Calculations on Ni$_{6}$OF$_{11}$ (P1) with r²SCAN+U yield an average Ni Bader charge of 1.51 e, an average O Bader charge of -0.78 e and an average F Bader charge of -0.75 e.
Calculations on IrZn15 (P-6m2) with r2SCAN meta-GGA yield an average Ir Bader charge of -1.10 e and an average Zn Bader charge of 0.07 e.